crystal, symmetry, system, measured, functional, remark, optical index n, double refraction
stibnite Sb2S3, -, based on the r²SCAN-rVV10 crystal structure, "refractive index 4.46 (stibnite, at 589.3 nm, 293 K), size of the birefringence 0.61 (stibnite, single crystal, at 610 nm, difference of two measured principal indices)", DFT-PBEsol, "on the structure from r²SCAN+rVV10, of the electrons alone, at long wavelengths", 3.58, 0.971
AgI, F-43m, -, "refractive index 2.22 (sphalerite, at 589 nm); AgI (iodyrite, P63mc): size of the birefringence 0.01 (single crystal, at 589 nm)", PBE+D3, "of the electrons alone, at long wavelengths", 2.30, 0.000
orthorhombic I, Cmce, -, refractive index 3.34 (at 1800 nm), DFT-HSE06, "of the electrons alone, at long wavelengths", 2.44, 1.59
BaMnO3, P63mc, -, -, PBE+U, "of the electrons alone, at long wavelengths", 2.25, 0.546